Relaxed structures from a DFT study of Na on Zn's site at the threading screw (c-type) dislocation in ZnO (P63mc)

They can include metastable forms and reference structures, such as a clean host or a free molecule. Learned potentials proposed many of the starting structures, and made any amorphous part.

The defect in the dipole's cell (NaO336Zn335, charge -1), relaxed in r2SCAN:
672
Lattice="17.7143 -19.567 2.6031 20.9673 19.567 -2.603 0 0 10.4225" pbc="T T T"
O 27.645 12.127 -1.484
O 18.041 12.111 -1.396
O 16.446 14.88 -1.394
O 21.228 12.128 -1.26
O 24.441 12.131 -1.29
O 19.611 14.962 -1.16
Zn 14.754 10.247 -1.061
O 22.831 14.952 -1.096
Zn 27.697 10.239 -0.911
Zn 16.37 12.999 -0.857
Zn 26.095 7.428 -0.784
Zn 16.398 7.485 -0.847
Zn 18.003 10.245 -0.787
O 21.216 17.764 -0.835
Zn 19.617 7.442 -0.662
Zn 21.23 10.246 -0.671
Zn 24.465 10.243 -0.712
Zn 26.084 13.04 -0.696
Zn 17.998 4.657 -0.57
Zn 22.863 7.438 -0.64
Zn 22.839 13.045 -0.589
Zn 19.6 13.059 -0.645
Zn 17.952 15.857 -0.556
Zn 24.51 4.628 -0.538
Zn 21.245 4.654 -0.475
Zn 21.207 15.839 -0.401
Zn 19.632 1.884 -0.224
Zn 22.88 1.872 -0.224
O 5.125 4.643 -0.098
O 32.331 1.912 -0.022
Zn 24.444 -0.897 0.126
Zn 1.864 0.897 0.101
Zn 5.108 0.886 0.108
Zn 37.292 0.896 0.132
O 8.302 4.766 0.1
Zn 14.599 -0.883 0.201
Zn 27.64 -0.869 0.203
Zn 8.308 0.842 0.207
Zn 33.958 0.901 0.222
O 9.766 2.12 0.189
O 34.049 4.673 0.222
O 9.992 7.449 0.431
Zn 16.349 -3.656 0.534
Zn 26.054 -3.668 0.547
Zn 6.724 3.659 0.515
O 11.454 -4.636 0.632
O 11.647 4.641 0.618
O 11.598 10.251 0.572
O 30.985 -4.645 0.675
O 30.825 4.664 0.668
Zn 30.856 -1.538 0.764
Zn 11.539 1.54 0.769
O 13.216 7.463 0.796
Zn 27.605 -6.581 0.946
Zn 13.13 -3.581 0.874
Zn 32.485 3.595 0.924
Zn 9.828 3.918 0.941
Zn 8.281 6.573 0.87
O 29.236 7.447 0.909
O 14.811 10.276 0.92
Zn 29.154 -3.921 0.977
O 8.276 -4.611 1.102
O 32.79 -1.976 1.121
O 13.444 1.995 1.097
O 27.589 4.621 1.109
O 16.429 7.472 1.132
O 27.627 10.247 1.066
O 16.395 13.121 1.118
O 9.953 -1.713 1.215
O 14.836 4.697 1.15
Zn 11.542 6.523 1.23
O 26.027 7.441 1.19
O 18.02 10.289 1.191
Zn 11.564 -6.493 1.255
Zn 30.868 -6.509 1.32
O 29.257 1.713 1.278
Zn 30.921 6.493 1.346
O 19.616 7.443 1.317
O 22.831 7.441 1.34
O 21.221 10.271 1.308
O 24.426 10.273 1.265
O 19.61 13.11 1.334
O 26.032 13.091 1.284
Zn 9.947 -9.321 1.386
O 5.092 -4.615 1.413
O 17.998 4.613 1.41
O 24.447 4.607 1.446
Zn 13.142 9.339 1.392
O 22.818 13.089 1.388
O 17.98 15.935 1.422
Zn 9.969 -3.692 1.522
Zn 29.315 3.714 1.545
O 21.219 4.619 1.507
Zn 29.299 9.304 1.537
Zn 14.733 12.146 1.549
Zn 8.345 -6.513 1.623
O 6.706 -1.813 1.593
O 26.035 1.794 1.612
O 21.202 15.897 1.577
Zn 32.474 -3.792 1.722
O 3.489 -1.811 1.749
O 35.695 -1.763 1.707
O 16.355 1.773 1.677
Zn 13.151 3.828 1.67
Zn 27.695 6.486 1.707
Zn 14.759 6.589 1.665
Zn 16.368 9.354 1.71
O 19.591 1.809 1.757
O 22.827 1.807 1.758
Zn 26.062 9.301 1.802
Zn 27.659 12.077 1.757
Zn 17.961 12.155 1.835
Zn 16.288 14.986 1.792
Zn 17.979 6.523 1.911
Zn 24.468 6.51 1.95
Zn 19.594 9.328 1.896
Zn 22.835 9.319 1.932
Zn 24.443 12.12 1.939
Zn 6.75 -3.746 2.016
Zn 16.342 3.727 2.007
Zn 21.222 6.525 2.013
Zn 21.198 12.129 1.969
O 17.926 -0.989 2.097
O 21.198 -0.981 2.083
O 24.458 -0.994 2.114
O 1.868 0.979 2.085
O 5.131 0.979 2.096
O 37.285 0.999 2.117
Zn 26.115 3.721 2.054
Zn 19.548 14.943 2.073
Zn 22.812 14.914 2.133
Zn 3.494 -3.738 2.18
O 27.663 -1.095 2.186
O 14.564 -1.045 2.235
O 8.355 1.008 2.208
Zn 19.595 3.737 2.187
Zn 22.849 3.731 2.194
Zn 8.257 -0.93 2.291
Zn 33.967 -0.938 2.331
Zn 11.06 -0.644 2.274
Zn 30.349 0.622 2.33
Zn 14.638 0.962 2.3
O 33.945 1.059 2.253
O 19.587 -14.919 2.445
O 19.575 -3.751 2.375
O 22.824 -3.759 2.391
Zn 27.532 0.837 2.354
Zn 21.166 17.699 2.386
O 16.326 -14.912 2.53
O 26.067 -3.783 2.534
O 16.324 -3.747 2.513
Zn 1.87 -0.951 2.495
Zn 5.114 -0.962 2.452
Zn 37.301 -0.939 2.487
Zn 17.967 0.951 2.467
Zn 21.215 0.951 2.495
Zn 24.452 0.951 2.482
O 6.752 3.749 2.505
O 17.966 -12.13 2.638
O 21.209 -12.128 2.611
O 19.588 -9.327 2.648
O 17.967 -6.525 2.621
O 21.201 -6.532 2.564
O 24.423 -12.093 2.733
O 22.816 -9.32 2.682
O 24.447 -6.554 2.66
O 30.821 -1.184 2.688
O 11.546 1.118 2.712
O 14.729 -12.102 2.822
O 16.357 -9.33 2.765
O 14.728 -6.562 2.828
Zn 19.572 -1.827 2.809
Zn 22.824 -1.831 2.825
Zn 3.493 1.821 2.814
O 8.35 6.558 2.846
O 26.068 -9.354 2.87
O 27.669 -6.589 2.921
O 29.264 -3.891 2.928
O 13.078 -3.791 2.862
Zn 16.297 -1.801 2.865
Zn 6.715 1.818 2.928
Zn 35.65 1.816 2.895
O 9.952 3.844 2.893
O 32.462 3.803 2.912
Zn 17.965 -15.886 3.014
Zn 21.201 -15.895 3.003
O 13.107 -9.306 3.025
Zn 26.034 -1.843 2.972
O 9.992 9.308 3.027
O 11.478 -12.099 3.121
Zn 17.976 -4.618 3.133
Zn 21.197 -4.626 3.072
Zn 5.099 4.624 3.123
Zn 14.734 -15.9 3.176
Zn 19.592 -13.091 3.191
Zn 22.807 -13.093 3.242
Zn 19.594 -7.446 3.238
O 11.488 -6.501 3.235
Zn 24.416 -4.641 3.152
Zn 9.818 1.914 3.234
O 11.604 6.49 3.212
Zn 16.366 -13.089 3.291
Zn 17.991 -10.278 3.31
Zn 21.198 -10.271 3.275
Zn 22.801 -7.438 3.266
O 30.926 -6.496 3.303
Zn 14.777 -4.666 3.331
Zn 29.112 -1.952 3.255
O 30.896 6.585 3.318
Zn 24.396 -10.244 3.397
O 9.879 -9.306 3.364
Zn 16.394 -7.455 3.361
Zn 13.195 -1.93 3.425
O 29.183 4.092 3.425
Zn 8.254 4.675 3.406
Zn 34.142 4.68 3.386
O 13.21 9.287 3.371
Zn 13.146 -13.065 3.532
Zn 14.77 -10.253 3.494
Zn 26.001 -7.473 3.451
Zn 27.564 -4.692 3.454
O 9.762 -3.836 3.491
Zn 32.551 1.929 3.47
O 29.248 9.331 3.516
O 14.819 12.108 3.524
O 8.245 -6.546 3.603
O 13.145 3.586 3.638
O 14.793 6.459 3.639
Zn 9.927 7.442 3.649
Zn 27.644 -10.244 3.652
Zn 13.167 -7.444 3.656
O 32.46 -3.559 3.69
O 27.591 6.596 3.679
O 16.412 9.288 3.686
O 27.627 12.115 3.735
Zn 11.553 -10.259 3.797
Zn 29.249 -7.43 3.752
Zn 11.543 -4.619 3.83
O 26.012 9.339 3.78
Zn 11.543 10.256 3.807
O 18.016 12.122 3.811
O 16.423 14.956 3.765
Zn 30.802 -4.621 3.926
Zn 11.477 4.638 3.872
Zn 30.936 4.67 3.878
O 18.004 6.468 3.89
O 24.423 6.469 3.932
O 19.617 9.296 3.874
O 22.824 9.302 3.912
O 21.22 12.127 3.949
O 24.43 12.15 3.918
Zn 9.946 -7.457 4.019
O 6.671 -3.65 4.005
O 11.342 -1.38 3.985
O 30.844 1.198 4.023
O 16.378 3.65 3.985
O 26.069 3.63 4.044
O 21.216 6.484 3.991
Zn 13.126 7.44 4.044
Zn 29.313 7.441 4.107
O 19.606 14.951 4.057
O 22.831 14.958 4.114
O 3.455 -3.676 4.159
O 19.599 3.681 4.165
O 22.822 3.678 4.173
Zn 14.751 10.249 4.152
O 8.172 -0.797 4.271
O 33.927 -0.817 4.332
O 27.391 0.637 4.282
O 14.618 0.844 4.3
Na 28.889 2.178 4.272
Zn 14.694 4.613 4.342
Zn 27.685 10.226 4.306
Zn 16.354 13.07 4.315
Zn 8.266 -4.766 4.384
Zn 9.552 -2.145 4.366
Zn 32.047 -1.662 4.372
O 5.05 -0.882 4.432
O 17.937 0.895 4.443
Zn 12.781 1.728 4.356
Zn 27.678 4.768 4.41
Zn 16.354 7.437 4.36
Zn 26.035 7.486 4.439
Zn 17.977 10.249 4.413
O 21.216 17.761 4.368
O 1.836 -0.893 4.474
O 37.264 -0.881 4.464
O 21.177 0.894 4.473
O 24.37 0.872 4.455
Zn 19.59 7.443 4.544
Zn 21.212 10.245 4.538
Zn 24.439 10.267 4.501
Zn 26.076 13.053 4.515
Zn 5.091 -4.657 4.639
Zn 17.948 4.644 4.643
Zn 22.837 7.441 4.572
Zn 19.587 13.047 4.563
Zn 22.826 13.052 4.622
Zn 24.483 4.63 4.66
Zn 21.216 4.658 4.735
Zn 17.948 15.833 4.663
O 19.597 -1.871 4.79
O 22.852 -1.885 4.805
Zn 35.554 -1.829 4.831
O 3.519 1.869 4.795
Zn 16.247 1.861 4.807
Zn 21.205 15.837 4.803
Zn 6.667 -1.877 4.914
O 16.353 -1.867 4.854
O 26.122 -1.934 4.947
Zn 26.041 1.825 4.944
O 6.815 1.856 4.912
O 35.685 1.889 4.886
O 17.967 -15.809 4.995
O 21.216 -15.822 4.983
Zn 3.453 -1.882 4.986
Zn 19.557 1.882 4.978
Zn 22.799 1.883 5.001
O 21.218 -4.653 5.052
O 24.472 -4.68 5.135
O 17.969 -4.642 5.112
O 5.153 4.635 5.106
O 14.723 -15.802 5.154
O 19.602 -13.04 5.169
O 22.836 -13.038 5.223
O 19.598 -7.443 5.217
O 22.837 -7.447 5.245
O 29.469 -1.927 5.18
O 10.142 1.877 5.165
O 16.359 -13.029 5.27
O 17.991 -10.254 5.288
O 21.217 -10.244 5.254
O 16.387 -7.473 5.338
O 14.794 -4.756 5.31
Zn 17.987 -0.882 5.319
Zn 21.231 -0.896 5.311
Zn 24.494 -0.899 5.333
Zn 1.882 0.898 5.312
Zn 5.145 0.887 5.324
Zn 37.313 0.9 5.337
Zn 17.955 -17.733 5.424
O 24.45 -10.237 5.374
O 26.084 -7.471 5.428
O 27.738 -4.69 5.423
O 13.325 -2.113 5.4
Zn 27.816 -0.898 5.423
Zn 14.784 -0.838 5.417
Zn 8.489 0.881 5.411
Zn 34.084 0.883 5.448
O 8.409 4.644 5.376
O 34.142 4.802 5.367
O 13.133 -12.978 5.507
O 14.744 -10.215 5.472
O 32.643 2.169 5.484
O 13.108 -7.431 5.639
Zn 19.607 -3.671 5.609
Zn 22.843 -3.683 5.62
O 10.005 7.437 5.629
Zn 19.593 -14.944 5.677
O 29.343 -7.469 5.733
Zn 16.372 -3.654 5.725
Zn 6.743 3.656 5.745
Zn 16.368 -14.94 5.77
Zn 21.206 -12.124 5.844
O 11.512 -10.214 5.777
Zn 18.002 -6.473 5.847
Zn 21.214 -6.479 5.799
O 11.446 -4.629 5.827
Zn 26.067 -3.703 5.785
O 11.634 4.638 5.844
O 11.6 10.238 5.786
Zn 18 -12.135 5.872
Zn 19.605 -9.3 5.881
Zn 22.81 -9.295 5.921
Zn 24.437 -6.494 5.9
O 30.977 -4.658 5.898
O 30.782 4.676 5.893
Zn 14.797 -12.103 6.042
Zn 24.399 -12.106 5.981
Zn 16.412 -9.324 5.999
O 9.879 -7.444 6.002
Zn 11.55 -1.537 5.979
Zn 30.816 1.537 5.963
O 13.203 7.437 6.02
Zn 26.038 -9.318 6.104
Zn 14.82 -6.563 6.079
Zn 27.662 -6.513 6.142
Zn 29.285 -3.608 6.123
Zn 9.96 3.581 6.085
Zn 8.334 6.488 6.065
O 29.229 7.493 6.096
O 14.811 10.247 6.13
Zn 13.267 -3.911 6.15
Zn 32.597 3.953 6.201
Zn 13.18 -9.304 6.255
O 9.645 -1.987 6.308
O 14.813 4.612 6.315
O 16.413 7.437 6.337
O 27.641 10.294 6.286
O 16.45 13.019 6.296
Zn 11.596 -12.092 6.372
Zn 11.554 -6.514 6.436
O 8.254 -4.686 6.358
O 13.135 1.716 6.426
O 28.961 1.95 6.39
O 27.604 4.704 6.394
O 26.012 7.483 6.416
O 18.03 10.239 6.391
O 32.462 -1.697 6.465
Zn 11.526 6.493 6.467
Zn 30.898 6.534 6.523
O 19.621 7.429 6.524
O 21.229 10.265 6.518
O 24.428 10.289 6.479
O 19.63 13.088 6.545
O 26.05 13.109 6.494
Zn 9.954 -9.325 6.591
Zn 30.856 -6.492 6.558
O 5.089 -4.602 6.619
O 17.998 4.616 6.627
O 24.447 4.61 6.641
O 22.833 7.441 6.552
Zn 13.142 9.316 6.601
O 22.834 13.092 6.6
Zn 13.121 3.692 6.734
O 21.228 4.615 6.717
Zn 29.308 9.339 6.747
Zn 14.753 12.12 6.739
O 18.029 15.919 6.653
Zn 32.443 -3.666 6.775
O 35.715 -1.809 6.829
O 16.381 1.815 6.805
Zn 14.746 6.511 6.838
O 21.241 15.894 6.783
Zn 8.333 -6.581 6.871
Zn 9.941 -3.822 6.879
O 6.731 -1.766 6.887
O 26.057 1.755 6.92
Zn 29.276 3.771 6.898
Zn 27.689 6.58 6.93
Zn 16.367 9.32 6.911
O 3.491 -1.803 6.967
O 19.596 1.813 6.961
O 22.829 1.806 6.983
Zn 26.073 9.348 7.023
Zn 18.007 12.088 7.048
Zn 17.978 6.524 7.121
Zn 19.611 9.308 7.108
Zn 22.846 9.319 7.143
Zn 16.43 14.816 7.053
Zn 6.748 -3.721 7.216
Zn 16.341 3.746 7.229
Zn 26.112 3.703 7.226
Zn 21.228 6.519 7.225
Zn 24.468 6.508 7.162
Zn 21.224 12.119 7.182
Zn 24.466 12.137 7.153
O 17.962 -0.979 7.307
O 21.224 -0.981 7.295
O 24.49 -1.006 7.321
O 1.887 0.98 7.295
O 5.161 0.992 7.308
O 37.309 0.989 7.325
Zn 19.607 14.917 7.282
Zn 22.85 14.915 7.345
O 17.97 -17.688 7.406
Zn 3.494 -3.732 7.396
O 14.737 -1.007 7.419
O 8.525 1.049 7.446
O 34.093 1.022 7.45
Zn 19.601 3.738 7.391
Zn 22.86 3.731 7.41
O 27.85 -1.086 7.462
Zn 8.451 -0.958 7.513
Zn 34.16 -0.914 7.52
Zn 31.381 -0.598 7.524
Zn 12.031 0.646 7.485
Zn 14.833 0.93 7.504
Zn 27.798 0.934 7.534
O 22.845 -3.765 7.601
O 19.597 -3.747 7.59
Zn 21.249 17.69 7.605
O 19.604 -14.92 7.657
O 16.345 -3.746 7.716
Zn 1.867 -0.95 7.705
Zn 37.302 -0.951 7.681
Zn 5.12 -0.948 7.677
Zn 24.459 0.935 7.694
Zn 17.975 0.963 7.664
Zn 21.215 0.95 7.707
O 6.766 3.749 7.724
O 16.347 -14.907 7.751
O 21.227 -12.134 7.823
O 17.981 -6.525 7.828
O 21.215 -6.538 7.777
O 26.094 -3.786 7.761
O 17.983 -12.127 7.851
O 19.601 -9.33 7.86
O 22.835 -9.335 7.898
O 24.457 -6.551 7.878
O 11.545 -1.116 7.924
O 14.767 -12.057 8.021
O 24.465 -12.137 7.956
O 16.377 -9.315 7.977
Zn 19.601 -1.823 8.024
Zn 22.854 -1.837 8.029
O 30.899 1.145 7.977
Zn 3.515 1.827 8.02
O 8.363 6.564 8.04
O 26.077 -9.358 8.079
O 27.694 -6.594 8.116
O 14.751 -6.55 8.056
O 13.143 -3.839 8.103
O 29.343 -3.832 8.107
Zn 16.379 -1.816 8.139
Zn 26.121 -1.828 8.087
Zn 6.792 1.803 8.077
O 10.011 3.793 8.074
Zn 17.98 -15.887 8.228
Zn 21.221 -15.894 8.212
O 13.115 -9.292 8.236
Zn 35.722 1.834 8.162
O 32.5 3.888 8.156
O 9.985 9.307 8.239
Zn 17.998 -4.621 8.333
Zn 21.218 -4.63 8.282
Zn 5.112 4.614 8.345
Zn 14.737 -15.894 8.366
Zn 19.605 -13.092 8.404
O 11.493 -12.077 8.357
Zn 19.606 -7.448 8.449
O 11.491 -6.48 8.42
Zn 24.44 -4.636 8.377
Zn 13.273 -1.91 8.446
O 11.601 6.502 8.448
Zn 16.378 -13.082 8.498
Zn 22.823 -13.102 8.458
Zn 18.003 -10.277 8.525
Zn 21.21 -10.275 8.488
Zn 22.816 -7.448 8.477
O 30.928 -6.516 8.539
Zn 32.614 1.951 8.459
Zn 8.313 4.667 8.543
O 30.846 6.525 8.505
Zn 24.418 -10.274 8.602
O 9.887 -9.271 8.574
Zn 16.417 -7.451 8.589
Zn 26.023 -7.47 8.648
Zn 14.841 -4.668 8.617
Zn 27.644 -4.683 8.595
Zn 29.232 -1.951 8.629
Zn 9.894 1.931 8.636
O 13.209 9.302 8.581
Zn 14.788 -10.22 8.711
O 32.658 -3.837 8.748
O 13.326 3.838 8.704
Zn 34.195 4.691 8.675
O 29.249 9.309 8.727
O 14.828 12.102 8.722
Zn 13.201 -12.978 8.767
O 8.299 -6.449 8.846
O 9.946 -3.579 8.848
O 14.843 6.547 8.819
Zn 27.646 -10.263 8.86
Zn 13.17 -7.427 8.858
O 29.296 3.599 8.895
O 27.655 6.474 8.905
Zn 9.923 7.442 8.87
O 16.431 9.32 8.891
Zn 11.556 -10.228 9.015
Zn 29.251 -7.445 8.974
Zn 11.546 4.618 9.042
O 26.041 9.299 8.999
Zn 11.537 10.25 9.015
Zn 11.616 -4.63 9.082
Zn 30.88 -4.614 9.099
Zn 30.958 4.649 9.123
O 18.025 6.479 9.103
O 24.446 6.463 9.141
O 19.635 9.292 9.088
O 22.838 9.298 9.122
O 6.713 -3.642 9.194
O 31.079 -1.399 9.208
O 11.745 1.381 9.197
O 26.059 3.632 9.209
O 16.416 3.652 9.219
O 21.238 6.481 9.204
Zn 13.141 7.451 9.236
Zn 9.968 -7.428 9.252
O 3.493 -3.674 9.375
O 19.631 3.678 9.372
O 22.85 3.674 9.389
Zn 29.318 7.435 9.357
O 8.472 -0.839 9.512
O 34.26 -0.786 9.503
O 14.914 0.798 9.484
O 27.805 0.815 9.539
Zn 6.737 -7.426 9.565
Zn 8.398 -4.606 9.552
Zn 32.877 -2.13 9.603
Zn 10.312 -1.723 9.568
O 18.034 0.883 9.644
Zn 29.628 1.73 9.592
Zn 13.535 2.146 9.576
Zn 27.737 4.608 9.573
Zn 14.822 4.764 9.598
O 1.902 -0.893 9.684
O 5.149 -0.89 9.654
O 37.373 -0.875 9.661
O 21.243 0.892 9.685
O 24.486 0.876 9.671
Zn 5.145 -4.637 9.852
Zn 6.842 -1.856 10.018
O 19.565 -1.871 10.006
O 22.823 -1.884 10.011
Zn 26.187 1.844 10.04
O 3.495 1.872 10.002
O 16.272 -1.856 10.123
O 26.056 -1.901 10.075
O 6.739 1.872 10.066
Zn 16.42 1.877 10.127
O 35.639 1.877 10.145
O 17.974 -15.811 10.209
O 21.224 -15.816 10.192
Zn 3.53 -1.876 10.188
Zn 35.753 -1.863 10.157
O 21.198 -4.652 10.262
O 17.937 -4.637 10.316
O 14.727 -15.798 10.356
O 19.596 -13.034 10.382
O 22.832 -13.047 10.435
O 19.578 -7.438 10.429
O 24.451 -4.667 10.355
O 12.943 -1.875 10.377
O 16.354 -13.02 10.479
O 17.972 -10.237 10.503
O 21.207 -10.243 10.466
O 22.822 -7.446 10.455
Zn 17.944 -0.887 10.536
Zn 21.204 -0.898 10.523
Zn 17.975 -17.737 10.638
O 24.434 -10.252 10.578
O 26.043 -7.507 10.626
O 16.342 -7.43 10.564
O 27.627 -4.793 10.573
O 14.682 -4.641 10.587
O 29.089 -2.158 10.593
O 13.138 -12.98 10.742
O 14.734 -10.207 10.688
O 13.087 -7.432 10.838
Zn 19.584 -3.674 10.819
Zn 22.82 -3.681 10.834
Zn 19.601 -14.94 10.888
Zn 16.377 -14.931 10.969
O 11.497 -10.231 10.992
O 29.325 -7.465 10.958
Zn 21.201 -6.479 11.008
Zn 17.994 -12.122 11.082
Zn 21.206 -12.124 11.055
Zn 19.597 -9.296 11.093
Zn 22.805 -9.296 11.127
Zn 17.985 -6.466 11.066
Zn 24.425 -6.489 11.102
Zn 24.405 -12.123 11.179
Zn 16.393 -9.291 11.212
O 9.886 -7.437 11.228
Zn 14.801 -12.088 11.269
Zn 26.018 -9.345 11.314
Zn 14.759 -6.486 11.276
Zn 13.163 -9.299 11.468
Zn 11.556 -12.12 11.564
O 17.953 -17.688 12.62
